DFT results

crystal; symmetry; system; method; remark; highest phonon wavenumber at q = 0 (without LO–TO splitting) [cm-1]
CrNi2Ag; P4/mmm; at 10 GPa; r²SCAN; without LO-TO splitting; 328